Simulation summary

With r2SCAN+U, we obtain for SrCo₂O₄ (space group P2₁/m) a modulus of elasticity in shear of 88 GPa and a Young modulus of 224 GPa. With r2SCAN meta-GGA, we obtain for the (21̄0) face of Mg₃In₂₈CrN₃₂ (space group P1) (no spin) a surface energy γ of 1.5 J m-2.